Calculated properties

Ba2BiAsO6 (No. 148) (fixed Ba2BiSbO6 cell) was studied in DFT-r2SCAN (remark: doubtful), where its elastic Debye temperature equals 356.4 K. Within PET-MAD-S 1.6 (machine-learned potential), TiIr2 (No. 62) is found to have an elastic Debye temperature of 381.8 K. Within DFT-PBEsol, Mg2SnCdS4 (No. 12) (fixed Mg2SnCdSe4 cell) is found to have an elastic Debye temperature of 285.3 K. Within HSEsol, NbMo (No. 12) is found to have an elastic Debye temperature of 380.7 K. When Nb0.5Mo0.5 (alloy, bcc, Im-3m) is measured, the Debye temperature is 380 K (calorimetric). BaAu2O2 (No. 141) was studied in WC, where its elastic Debye temperature equals 169.3 K. CuBiO2 (No. 11) was studied in r2SCAN+D3(BJ), where its elastic Debye temperature equals 228.0 K. Within DFT-HSE06, Ca3PbH2 (No. 63) is found to have an elastic Debye temperature of 296.9 K. Ir2Pt (No. 164) was studied in DFT-PBEsol, where its elastic Debye temperature equals 378.0 K. TiIrSi (No. 62) was studied in DFT-PBEsol, where its elastic Debye temperature equals 447.2 K. Within MACE-MPA-0 (machine-learned potential), InAl3BAs5 (No. 8) is found to have an elastic Debye temperature of 318.2 K. Within DFT-HSE06, LaNiGaSi (No. 63) is found to have an elastic Debye temperature of 373.6 K. Within PET-OMat-S (machine-learned potential), In5GaAs2Sb4 (No. 8) is found to have an elastic Debye temperature of 208.7 K. Al6N5P (R3) was studied in DFT-HSE06, where its elastic Debye temperature equals 840.9 K. Within DFT-PBEsol, GdLu5N6 (No. 12) is found to have an elastic Debye temperature of 488.1 K. Within DFT-PBEsol, HfIrAg (Cmcm) (on the lattice of HfIrCu) is found to have an elastic Debye temperature of 301.2 K. Ga5AlP4As2 (Cm) was studied in PET-OMat-S (machine-learned potential), where its elastic Debye temperature equals 391.9 K.